[PBE0@PBE] InSe, atomically thin sheet: computed bandgap energy = 3.10 eV
[DFT (LDA)] hexagonal Co2MoVAs4 [P-6m2, hexagonal]: computed bandgap energy = 0.00 eV
[LDA (VWN)] ZnO, -1.5% uniaxial deformation along [11-20]: computed bandgap energy = 0.72 eV [experimental value: unstrained ZnO (hexagonal, P63mc): band gap 3.35 eV]
[HSE06@PBE] tetragonal RbBr2Cl [P4/mmm, tetragonal], using the CsBr2Cl cell parameters (remark: doubtful: the step to a band edge, which was taken from another method's bands, may not hold here): computed bandgap energy = 2.87 eV